* CdZn₅SSe₅ [Cm], neutral Zn vacancy defect (site 2 of 5), 36-atom cell, μi = μi(pure element): r2SCAN+D3(BJ)-ATM ΔEf 3.80 eV